Computed values

GGA-PBEsol predicts that a neutral vacancy on the Sb sublattice (site 5 of 8) in monoclinic ordered In₀.₆₂₅Al₀.₃₇₅Sb (space group Cm, monoclinic) (simulation box of 48 atoms) has a computed E_gap (HOMO-LUMO) of 0.000 eV.